Calculated properties

Formula	Space group	System	Functional	Remark	Result
Y2BiO2 (yttrium bismuth oxide)	#139	+4.5% [100] uniaxial strain	PBEsol	doubtful	energy relative to the unstrained cell 9.862 meV/atom
TaCuAl intermetallic	#189	in the unit cell of TaIrAl	WC	-	density of states within about 0.2 eV of the Fermi level 0.758 states/eV per atom
Cs4SiCN4	#12	-	HSE06	-	calculated band gap 2.29 eV
Ta2AlGaB2	Pm	-	SCAN	doubtful: it includes the strain energy of another functional's geometry	energy of mixing from TaAlB and TaGaB in the Cmcm structure -11.57 meV/atom
AgCuTl2Te4	I-4	on the lattice of AgCuIn2Te4	WC	-	calculated band gap 0.00 eV
CdHg6S7 (cadmium mercury sulfide)	#160	-	r2SCAN	-	volume 25.9 Å³/atom
Sr2YAgS4 (strontium yttrium silver sulfide)	#10	-	LDA	doubtful: it includes the strain energy of another functional's geometry	energy of formation -1.79 eV/atom
InGaSTe2	#9	biaxially strained by -0.5% in the (001) plane	PBEsol	without LO-TO splitting	top optical phonon 359 cm-1
BaMgAg2V2O8	#147	uniaxial [1-100] strain of +2.25%, laterally clamped	HSE12s	without LO-TO splitting	top optical phonon 934 cm-1
Li2MgZnN2 (lithium magnesium zinc nitride)	#160	-	PBEsol	without LO-TO splitting	top optical phonon 551 cm-1
Y2RuNiZn intermetallic	#44	-	PBEsol	-	density of states within about 0.2 eV of the Fermi level 0.666 states/eV per atom
ZrVB4 (zirconium vanadium boride)	#191	superlattice with 2/2 periodicity	PBEsol	-	phonon-limited resistivity at 300 K 12.1 μΩ cm